First-principles data

Compound	Space group	System	Functional	Result
Au2 Pd1 Zn2	R-3m	biaxially strained by -1.5% in the (0001) plane, cell otherwise fixed	MACE-MPA-0 (machine-learned potential)	lowest zone-centre optic mode frequency (negative when imaginary) 88.80 cm^-1
Ba1 Cd4 Ga2 In2 Sr1	Amm2	-	GGA-PBEsol	lowest zone-centre optic mode frequency (negative when imaginary) 40.15 cm^-1
Ir7 Mo1	Fm-3m	-	HSE06 hybrid DFT	lowest zone-centre optic mode frequency (negative when imaginary) 97.51 cm^-1
stannite BeCu2SnSe4	-	-	GGA-PBEsol	lowest zone-centre optic mode frequency (negative when imaginary) 62.45 cm^-1; phonon thermal conductivity along the c-axis at 300 K 6.711 W/m·K
Al2 Co1 La1 Zn1	P4/mmm	-	SevenNet-l3i5 (machine-learned potential)	lowest zone-centre optic mode frequency (negative when imaginary) -92.66 cm^-1
As1 Au1 Te4	C2/m	P = 3 GPa	GGA-PBEsol	lowest zone-centre optic mode frequency (negative when imaginary) 49.64 cm^-1
Ag1 Pd1 Zr4	Cmmm	-	GGA-PBEsol	lowest zone-centre optic mode frequency (negative when imaginary) 34.79 cm^-1
Ag1 Al1 C4 N2 P2	Cmm2	-	PET-OMAD-S (machine-learned potential)	lowest zone-centre optic mode frequency (negative when imaginary) 36.70 cm^-1